We ran N12 on Sr2Ca2Si3GeN4 (Pm) and found that its heat of formation is -0.6 eV per atom.
We ran DFT (LDA) on post-perovskite CaSnO3 (remark: doubtful: it includes the strain energy of another functional's geometry) and found that its heat of formation is -2.7 eV per atom.
We ran DFT (LDA) on Ge3Se2Te (P21/m) (remark: doubtful: it includes the strain energy of another functional's geometry) and found that its heat of formation is -0.1 eV per atom.
When PtPd8 (I4/mmm) is calculated with PET-OMAD-S (machine-learned potential), the heat of formation is 0.0 eV per atom.